Q: What does DFT-PBEsol give for Be8SeO7 [P3m1]?
A: The relative permittivity εr (electronic contribution, averaged over directions) is 3.762, the E_onset (α = 10 μm⁻¹) is 5.766 eV, the reflectance at 589 nm is 11.27 %, the real refractive index (589 nm) is 2.011, the optical extinction coefficient at a wavelength of 589 nm is 0.000 and the real refractive index (193 nm) is 2.541.

Q: What does r2SCAN+rVV10 give for a 2D form of MnAlTe4 [P2/m] (layer number N = 1)?
A: The workfunction is 5.40 eV.

Q: What does N12 give for Sn(Ge) in Cu2GeS2Se [Imm2] (1 out of 5)?
A: The density of electronic states g(E) within roughly 0.4 eV on either side of the Fermi level is 0.098 states/eV per atom.

Task: estimate the HSE03 result for Au substituting for Rh (next to 5 Pt and 7 Rh) in Rh7Pt5 [C2/m] (1 in 21).
Answer: density of electronic states g(E) within roughly 0.4 eV on either side of the Fermi level 1.197 states/eV per atom